tetragonal NiAlP [I4/mmm, no. 139]
functional: DFT (r2SCAN)
volume: 13.1 Å³/atom